Computed values

Compound  Symmetry  System  Method  Remark  Result
orthorhombic perovskite LaGaO3  -  V_Ga center  r2SCAN with HSE06 band edges  further charges may be stable  luminescence band width at room temperature for capture of an electron by the defect with charge -2 0.63 eV
Sc5AsTe5  C2/m, #12  (001) slab, outermost layer Te, subsurface Sc and Te and, on the other side, outermost layer Te, subsurface Te and Sc  r2SCAN+rVV10  -  average surface energy 0.74 J/m^2; isotropic part of the mean tensile surface stress 0.7 N/m